crystalline Nb3W/a-Al2O3 interface by r2SCAN (remark: a learned potential made the glass; this method failed its lab check) → EWF 4.033 eV
α-CdP2(100)/orthorhombic calcium titanate (010) heterojunction by r²SCAN+rVV10 with HSE06 band edges → VBO (CdP2 relative to CaTiO3) 1.81 eV, CBO (CdP2 relative to CaTiO3) 0.00 eV
orthorhombic barium carbonate (100)/rhombohedral gallium oxide (10-11) by r²SCAN+rVV10 → ideal work of separation (W_sep) 1.06 J/m2, shortest interfacial contact distance 2.00 Å, interface dipole Δ -2.19 eV
fluorite calcium fluoride (111)/monoclinic zinc pyrovanadate (110) by r²SCAN+rVV10 → ideal work of separation (W_sep) 0.86 J/m2, shortest interfacial contact distance 2.10 Å, interface dipole Δ -1.00 eV
Te in place of N at the interface of TiN(111) on GaN(10-10), 3.03×10¹⁴ per cm² by r2SCAN (remark: a lone dopant may differ; an idealized interface; this method failed its lab check on Si and Ge) → electron Schottky barrier height 0.26 eV, barrier height for hole injection from the contact 2.09 eV
bcc tungsten(110)/cubic SiGe(110) by r²SCAN+rVV10 → shortest interfacial contact distance 2.42 Å, interface dipole Δ 0.23 eV
copper diselenide/aluminum nitride (000-1) interface by r2SCAN → interfacial energy γ 1.49 J/m2
fluorite calcium fluoride (111)/hexagonal tungsten mononitride (0001) by r²SCAN+rVV10 (remark: an idealized interface; this method failed its lab check) → ion-relaxed inverse interfacial capacitance C_i⁻¹ -3.2 m²/F, interface contribution to EOT (relaxed ions) -1.1 Å